Compound & Space group & Case & Method & Remark & Result \\
\hline
cubic K2MnH6 & No. 225 & (110) surface plane, 5.7 Å film & HSE & - & distance between the film's outermost nuclei 4.779 Å; shortest distance between two atoms 1.633 Å \\
CaHOF & Pmn21 & (100) surface, 8.8 Å film & HSE & - & distance between the film's outermost nuclei 7.316 Å; shortest distance between two atoms 0.965 Å \\
BaHOBr (0 1 0) surface & Pnma & 8.6 Å film & r²SCAN & - & distance between the film's outermost nuclei 7.935 Å; shortest distance between two atoms 0.964 Å \\
MgMn$_2$F$_6$ (0001) surface & R$\bar{3}$ & 20.3 Å film & r²SCAN & doubtful: the cell's symmetry or starting geometry may have kept it from a lower structure & distance between the film's outermost nuclei 16.09 Å \\
Rb$_2$AgAuH$_6$ (1 0 0) surface & I4/mmm & 11.7 Å film & HSE & - & distance between the film's outermost nuclei 11.42 Å; shortest distance between two atoms 1.627 Å \\
B2 cesium hydride (1 1 0) surface & - & 15.8 Å film & r²SCAN & - & distance between the film's outermost nuclei 13.49 Å; shortest distance between two atoms 3.190 Å \\
KHO (0 1 0) surface & P2$_1$/c & 3.9 Å film & r²SCAN & - & distance between the film's outermost nuclei 5.543 Å; shortest distance between two atoms 0.961 Å \\
Co$_3$Al$_2$B$_2$ (1 0 0) surface & Cmmm & 5.8 Å film & GGA-PBEsol & doubtful: the cells may differ in a second way, such as a distortion that only some of them made, so their differences needn't come from the stated change & distance between the film's outermost nuclei 5.028 Å \\
LaAuAsH & P3m1 & (11-20) surface, 8.7 Å film & GGA-PBEsol & - & distance between the film's outermost nuclei 8.750 Å; shortest distance between two atoms 1.690 Å \\
Rb2MgHF3 & Immm & (100) surface, 10.1 Å film & HSE & - & distance between the film's outermost nuclei 8.323 Å; shortest distance between two atoms 1.918 Å \\
CsAsH$_2$ (0 1 0) surface & Cm & 14.8 Å film & HSE & - & distance between the film's outermost nuclei 14.02 Å; shortest distance between two atoms 1.520 Å \\
SrHOI (11$\bar{2}$0) surface & P6$_3$mc & 4.2 Å film & HSE & - & distance between the film's outermost nuclei 3.036 Å; shortest distance between two atoms 0.959 Å \\
K$_2$HSBr (0 1 0) surface & P2$_1$/m & 14.4 Å film & HSE & - & distance between the film's outermost nuclei 13.10 Å; shortest distance between two atoms 1.343 Å \\
YTaO$_4$ (yttrium tantalate) & Pmn2$_1$ & (1 0 0) surface plane, 10.6 Å film & HSE & - & distance between the film's outermost nuclei 10.39 Å \\
halite (sodium chloride) & - & (0 0 1) surface plane, 14.0 Å film & r²SCAN & doubtful & distance between the film's outermost nuclei 11.26 Å; shortest distance between two atoms 2.744 Å \\
CuSn$_4$ (1 0 0) surface & P4/nbm & 12.6 Å film & r²SCAN & doubtful: the cells may differ in a second way, such as a distortion that only some of them made, so their differences needn't come from the stated change & distance between the film's outermost nuclei 11.82 Å \\
KH$_2$N (1 0 0) surface & P2$_1$2$_1$2 & 9.2 Å film & GGA-PBEsol & - & distance between the film's outermost nuclei 9.336 Å; shortest distance between two atoms 1.034 Å \\
CuH & P63mc & (11-20) surface, 4.2 Å film & GGA-PBEsol & - & distance between the film's outermost nuclei 3.310 Å; shortest distance between two atoms 1.678 Å \\
CsHO (1 1 0) surface & Pnma & 9.2 Å film & HSE & - & distance between the film's outermost nuclei 9.331 Å; shortest distance between two atoms 0.959 Å \\
PbSn$_2$S$_2$Se (1 1 0) surface & Cmc2$_1$ & 11.3 Å film & HSE & doubtful: the cell's symmetry or starting geometry may have kept it from a lower structure & distance between the film's outermost nuclei 10.45 Å \\
BZrN$_2$Cl (1 0 0) surface & I$\bar{4}$m2 & 3.9 Å film & r²SCAN & doubtful & distance between the film's outermost nuclei 7.357 Å \\
CsGaH4 & Pnma & (100) surface, 4.9 Å film & HSE & doubtful: two programs disagree under PBEsol & distance between the film's outermost nuclei 4.780 Å; shortest distance between two atoms 1.584 Å \\
KHS & R3m & (11-20) surface, 7.4 Å film & HSE & - & distance between the film's outermost nuclei 6.002 Å; shortest distance between two atoms 1.345 Å \\
Eu$_2$H$_3$Br (11$\bar{2}$0) surface & P$\bar{3}$m1 & 7.9 Å film & GGA-PBEsol & - & distance between the film's outermost nuclei 6.245 Å; shortest distance between two atoms 2.226 Å \\